Formula, Symmetry, Case, Theory, Remark, Result
cubic Mo, Im3̄m, "iridium atoms randomly occupying molybdenum lattice sites, 12.0 defects per 100 lattice sites", PBEsol, -, density 11.8 g/cm³; volume change from the perfect crystal with as many sites (uncertain by 0.5 points or more) -0.7 %
In-substituted wurtzite Zn₀.₆₇Mg₀.₃₃O (cation-site fraction 4.17%) with compensating cation vacancies (cation-site fraction 2.08%), -, "cell and ions relaxed to zero stress, single Zn₂₉Mg₁₆In₂O₄₈ SQS cell", r2SCAN+rVV10, -, density 4.811 g/cm³; effective polar phonon frequency (perpendicular to c) 436 cm-1; effective polar phonon frequency (along c) 360 cm-1
cubic Rh, Fm3̄m, "indium atoms randomly occupying rhodium lattice sites, 12.0 defects per 100 lattice sites", PBEsol, -, density 12.2 g/cm³; volume change from the perfect crystal with as many sites (uncertain by 0.5 points or more) 5.2 %
W, Im-3m, "randomly placed Nb atoms on W sites, 25.0 per 100 lattice sites", PBEsol, -, density 16.7 g/cm³; volume change from the perfect crystal with as many sites (uncertain by 0.5 points or more) 3.1 %
Cu, Fm-3m, "randomly placed Nb atoms on Cu sites, 2.9 per 100 lattice sites", PBEsol, -, density 9.27 g/cm³; volume change from the perfect crystal with as many sites (uncertain by 0.5 points or more) 2.4 %
amorphous Co65Ti35, -, "melt-quenched, begun with parallel moments", PBEsol, a learned potential made the glass, density 7.61 g/cm³
solid Co2(C11H28Si4)(CO)6 (C11H28Si4 has SMILES C#C[Si]([Si](C)(C)C)([Si](C)(C)C)[Si](C)(C)C), -, "crystal type: molecular, space group: Pbca, formula units per cell: 8", rev-vdW-DF2, -, density 1.408 g/cm³; shortest lattice constant 12.580 Å; middle lattice constant 14.252 Å; longest lattice constant 29.398 Å
"tetragonal HfO₂:Sr,Ta (P42/nmc, 3.12% Sr and 6.25% Ta relative to all cations)", -, "cell and ions relaxed to zero stress, single Hf₂₉Ta₂SrO₆₄ SQS cell", r2SCAN+rVV10, "the tetragonal cell is distorted, and is tetragonal only on average", density 10.373 g/cm³; effective polar phonon frequency 259 cm-1
solid Ru(C5Me5)(CO)2Cl, -, "disordered molecular crystal modeled as ordered, space group P1̄, 2 formula units in the primitive cell", rev-vdW-DF2, -, density 1.722 g/cm³; lowest optical phonon wavenumber at Γ 31 cm-1
"P21/c ZrO₂ with C substituting on 3.12% of anion sites, charge-balanced by O vacancies at 3.12% site concentration", -, "supercell of Zr₃₂C₂O₆₀, σij = 0 for all components", r2SCAN+rVV10, -, density 5.719 g/cm³; effective polar phonon frequency 354 cm-1
solid Gd(C13H28N3)3 (C13H28N3 has SMILES CC(C)N=C([N-]C(C)C)N(C(C)C)C(C)C), -, "molecular crystal, space group P21/c, Z = 4 in the primitive cell, hypothetical structure based on the Ce analogue", rev-vdW-DF2, -, density 1.235 g/cm³; lattice constant along the unique axis 19.622 Å
RuAl, Pm-3m, "randomly placed Re atoms on Al sites, 2.8 per 100 lattice sites, or 6% of the Al sites", PBEsol, -, density 8.58 g/cm³; volume change from the perfect crystal with as many sites (uncertain by 0.5 points or more) 0.5 %
"gallium and vanadium co-doped HfO₂, monoclinic P21/c polymorph, 9.38% and 9.38% of cation sites respectively", -, "cell and ions relaxed to zero stress, single Hf₂₆Ga₃V₃O₆₄ SQS cell", r2SCAN+rVV10, -, density 9.254 g/cm³; effective polar phonon frequency 322 cm-1
ZrO₂ (polar orthorhombic Pca2₁) doped with Tb on 12.5% of the cation sublattice and charge-balanced by vacancies on 3.12% of O sites, -, "cell and ions relaxed to zero stress, single Zr₂₈Tb₄O₆₂ SQS cell", r2SCAN+rVV10, a more distorted form of the stress-free polar phase is lower, density 6.226 g/cm³; effective polar phonon frequency 282 cm-1
solid Co(C12H15Si)(cod) (C12H15Si has SMILES C[Si](C)(C)[c-]1ccc2ccccc21), -, "crystal type: molecular, space group: Pbca, formula units per cell: 8", rev-vdW-DF2, -, density 1.364 g/cm³; shortest lattice constant 6.637 Å; middle lattice constant 17.526 Å; longest lattice constant 29.665 Å
"zinc- and molybdenum-codoped wurtzite GaN, with 37.5% and 12.5% of cation sites occupied, respectively", -, "cell and ions relaxed to zero stress, single Ga₂₄Zn₁₈Mo₆N₄₈ SQS cell", r2SCAN+rVV10, only r2SCAN+rVV10 found the lowest electronic state, density 5.988 g/cm³
amorphous Co50Ta50, -, "melt-quenched, begun with parallel moments", PBEsol, a learned potential made the glass, density 14.4 g/cm³
"monoclinic Hf₀.₇₅Zr₀.₂₅O₂, space group P21/c, doped with yttrium (12.5% of cation sites) and containing 3.12% compensating oxygen vacancies", -, "cell and ions relaxed to zero stress, single Hf₂₁Zr₇Y₄O₆₂ SQS cell", r2SCAN+rVV10, -, density 8.470 g/cm³; effective polar phonon frequency 337 cm-1
tetragonal CuAl₂, I4/mcm, "platinum atoms randomly occupying copper lattice sites, defect-to-lattice-site ratio 2.9:100, corresponding to 9% of the copper positions", PBEsol, -, density 4.88 g/cm³; volume change from the perfect crystal with as many sites (uncertain by 0.5 points or more) 0.9 %
Pca2₁ Hf₀.₂₅Zr₀.₇₅O₂ with 6.25% Si on the cation sites, -, "cell and ions relaxed to zero stress, single Zr₂₃Hf₇Si₂O₆₄ SQS cell", r2SCAN+rVV10, a more distorted form of the stress-free polar phase is lower, density 6.850 g/cm³; effective polar phonon frequency 284 cm-1
solid Zr2(C6H15NSi)2(NMe2)4 (C6H15NSi has SMILES CC[Si]([N-2])(CC)CC), -, "molecular crystal, space group P21/c, Z = 2 in the primitive cell, hypothetical structure based on the Ti analogue", rev-vdW-DF2, -, density 1.303 g/cm³; lattice constant along the unique axis 12.839 Å; lowest optical phonon wavenumber at Γ 25 cm-1
cubic Ir, Fm3̄m, "rhenium atoms randomly occupying iridium lattice sites, 2.9 defects per 100 lattice sites", PBEsol, -, density 22.6 g/cm³; volume change from the perfect crystal with as many sites (uncertain by 0.5 points or more) 0.1 %
ZrO₂ (polar orthorhombic Pca2₁) doped with Eu on 12.5% of the cation sublattice and charge-balanced by vacancies on 3.12% of O sites, -, "cell and ions relaxed to zero stress, single Zr₂₈Eu₄O₆₂ SQS cell", r2SCAN+rVV10, a more distorted form of the stress-free polar phase is lower, density 6.156 g/cm³; effective polar phonon frequency 277 cm-1
cubic Ta, Im3̄m, "palladium atoms randomly occupying tantalum lattice sites, 12.0 defects per 100 lattice sites", PBEsol, -, density 16.7 g/cm³; volume change from the perfect crystal with as many sites (uncertain by 0.5 points or more) -2.4 %